Compound  Case  Method  Remark  Segregation energy from the same defect in bulk CoSi2 (negative if bound) [eV]
diffusion of the Si vacancy along the coincidence interface of Si-terminated CoSi2(111) with Si-terminated 3C-SiC(111)  periodic interface cell with 9:13 surface cells, 13.9° between the lattices, SiC strain 1.5% × 1.5%  DFT (PBEsol)  the same calculation in r2SCAN missed its lab check; an idealized interface  -0.72